Task: estimate the HSE06 result for Al-site Pb (PbAl) in AlPd₂Ba [R3̄m] (1 in 8).
Answer: near-Fermi-level density of states (DOS, window half-width ≈ 0.4 eV) 0.430 states/eV per atom

Task: estimate the r2SCAN result for Ti₅Zr₃PN₇ [P1] (close pair).
Answer: near-Fermi-level density of states (DOS, window half-width ≈ 0.4 eV) 0.434 states/eV per atom